LDA (VWN) gives the fluorite-type nickel disilicide(111) surface (thickness t = 9.4 Å) a density of states within about 0.2 eV of the Fermi level of 0.329 states/eV per atom.
HSE06@PBE predicts that a neutral S_i center in Pb7S6Se (C2/m) (supercell of 28 atoms) has a computed widest gap near the Fermi level of 0.785 eV and a computed gap between filled and empty levels of 0.785 eV.
GGA-PBEsol predicts that the (110) surface of orthorhombic tridymite (SiO2) (C2221) (13.1 Å film) (remark: doubtful: it includes the strain energy of another functional's geometry) has a surface energy of 1.8 J/m2. Experiment gives SiO2 (phase not stated) a mean surface energy of 0.2577 J/m² (powder, filler surface in air, sum of dispersion and polar components, gravimetric wetting measurement).
GGA-PBEsol gives the NiZnGa4(100) surface (C2/m) (thickness t = 13.3 Å) a work function of 4.3 eV.
MACE-MPA-0 (machine-learned potential) predicts that SrZn2AsSb (P3m1) has a lowest optical phonon at the zone centre (negative if imaginary) of 52.93 cm⁻¹.
SCAN gives a (001) thin film of yttrium nitride (≈15 Å thick, Y → La substitution at the outermost Y sites) an electron affinity of 1.5 eV.
GGA-PBEsol gives the Ga2AlSbAs2(11-20) surface (P3m1) (thickness t = 4.1 Å) a mean distance to the nearest neighbour of 2.444 Å, a distance between the film's outermost nuclei of 2.990 Å and a shortest distance between two atoms of 2.397 Å.
GGA-PBE gives calcium cyanamide (R-3m) a lattice constant a of 3.716 Å, a lattice constant c of 14.86 Å, a density of 2.245 g/cm³, a mean distance to the nearest neighbour of 1.547 Å and a shortest distance between two atoms of 1.237 Å. Measurements on it find a = 3.68, c = 14.88 Å (F5_1 type) and a density of 2.29 g/cm³ (given as specific gravity).